DFT results

rev-vdW-DF2 predicts that WSe₂ (6 layers) in stacking configuration AbA→BcB→CaC→AbA→CaC→BcB (bottom-up stacking notation, uppercase anions) (remark: not checked against measurements) has a valence band maximum relative to the vacuum above of -5.010 eV and a conduction band minimum relative to the vacuum above of -3.995 eV.
LDA predicts that a bilayer of GaSe-type GaInS2 (S-In-Ga-S from the bottom) on GaSe in AbbA BccB stacking (sites lettered from the bottom, anions in capitals, strained to a common lattice) (remark: not checked against measurements) has a valence band maximum relative to the vacuum above of -5.575 eV and a conduction band minimum relative to the vacuum above of -4.369 eV.